Formula  Case  Functional  Remark  Result
aqueous equilibrium [Fe(C2H7O7P2)(H2O)4]²⁺ + H2O ⇌ [Fe(C2H7O7P2)(OH)(H2O)4]⁺ + H⁺  ligand, in any protonation state: 1-hydroxyethane-1,1-diphosphonate  ωB97M-V/SMD//B3LYP-D4 with no outer waters and a literature proton hydration energy  this method missed its lab check; the method's mean absolute error on like measurements is 4.1 log units  dissociation constant (pKa, 25 °C) -4.5; standard reaction Gibbs energy at 25 °C -25.6 kJ/mol
the reaction AlHBr* → AlBr* + H* on W(110)  -  rev-vdW-DF2  this method missed its lab check  transition-state energy relative to the adsorbed reactant 0.25 eV
aqueous Si–N cleavage of the SiF₃-N(SiH₃)₂ cluster model of SiN_x with water as the reactant and HF as the promoter  3 additional explicit water molecules, 1 M etchant, associative mechanism  ωB97M-V/SMD//B3LYP-D4  this method missed its lab check; in ωB97M-V/SMD it lies below a neighboring minimum, so is no barrier from that side  ΔG(TS4) vs. separated reactants (H transfer, 25 °C) -24.7 kJ/mol
SiMe3(OMe) adsorbed on Ru(0001), with a quarter layer of O in hcp hollows (2×2)  molecular adsorption, coverage 0.99 nm⁻²  RPA@PBEsol//r2SCAN+rVV10  not checked against measurements  adsorbate binding energy E_b (more negative = stronger binding) -0.57 eV